Computed values

Task: estimate the r2SCAN result for interstitial H at the Σ11 (113)[1-10] symmetric tilt grain boundary in fluorite NiSi2 (0.72 nm² per solute atom) (remark: not checked against measurements).
Answer: ground-state-site segregation energy from an interstitial site in bulk NiSi2 (negative if energetically favourable) -1.22 eV

Q: What does r2SCAN give for interstitial N at the metastable form of the coincidence interface of Si-terminated NiSi2(111) with O-terminated α-quartz SiO2(0001) (Γ = 1/0.88 atoms/nm², 7:4 interface supercell, twisted by 19.1°, SiO2 lattice strained 2.4% and 2.4%) (remark: not checked against measurements; an idealized interface, with no sites tried inside the SiO2; the partner has distorted; the clean interface may be only metastable)?
A: The ground-state-site segregation energy from an interstitial site in bulk NiSi2 (negative if energetically favourable) is -2.86 eV.

Task: estimate the RPBE result for interstitial nitrogen at the coincidence interface joining Si-terminated NiSi2(111) and Ta-terminated WC-type TaN(0001) (Γ = 1/0.88 atoms/nm², 7:12 interface supercell, twisted by 10.9°, TaN lattice strained -1% and -1%) (remark: not checked against measurements; an idealized interface, with no sites tried inside the TaN).
Answer: ground-state-site segregation energy from an interstitial site in bulk NiSi2 (negative if energetically favourable) -2.14 eV